First-principles data

compound & symmetry & system & method & result & lab value \\
\hline
YCo$_{4}$Ni$_{8}$ & I4/mmm & - & r2SCAN & energy of formation -0.08 eV per atom & - \\
Sc$_{2}$HgAl & Fm$\bar{3}$m & - & r2SCAN & bulk modulus 84 GPa & - \\
Tl$_{2}$BI$_{6}$ & I$\bar{4}$2m & - & HSE06 & calculated band gap 2.26 eV & - \\
CdFe$_{2}$F$_{6}$ & C2/m & - & r²SCAN+U & calculated band gap 1.58 eV & - \\
LaSnBr$_{5}$ & Amm2 & - & HSE06 & calculated least direct gap 3.33 eV & - \\
NaCa$_{2}$Si$_{3}$O$_{8}$(OH) & P$\bar{1}$ & - & r2SCAN & density 2.88 g/cm³; energy above competing phases -21 meV/atom; cohesive energy 5.88 eV/atom & density = 2.86 g/cm³ (pectolite, mineral specific gravity) \\
ordered Hf$_{0.5}$Ti$_{0.5}$Mn$_{2}$Rh$_{3}$ & C2/m & transition: Curie & PBE disordered spins, mean field & mean-field Curie temperature from disordered spins 351 K & - \\
NaLaLu2O5 & Cm & - & HSE06 & calculated least direct gap 5.56 eV & - \\
FeV$_{3}$O$_{8}$ & Cm & - & r²SCAN+U & net moment 0.00 μB per atom & - \\
Rb$_{2}$KFeF$_{5}$ & P$\bar{4}$2$_{1}$m & - & r²SCAN+U & energy of formation -2.84 eV per atom & - \\
SrGa$_{2}$N$_{2}$ & P6$_{3}$/mmc & - & r2SCAN & energy of formation -0.58 eV per atom & - \\
FeCrVO7 & P63 & - & r²SCAN+U & largest atomic moment 3.94 μB; magnetisation 0.00 T; lead of parallel spins over the best other order -7 meV per magnetic atom & - \\